Crystal & Symmetry & Functional & Theoretical bandgap energy [eV] & measured \\
\hline
FeSe2 & C2/m, monoclinic & HSE06 & 1.37 & FeSe2 (Pnnm): band gap 0.9 eV \\
TlHgCsCl6 & P312, trigonal & HSE06 & 3.39 & - \\